Simulation summary

Compound, Case, Theory, Remark, d_min(B_ads-Cu_surf) [Å]
BBr3 on clean Cu(111), "coverage 1.14 per nm², intact", vdW-DF2, "at best metastable, as a reacted form is lower in r2SCAN+rVV10", 2.11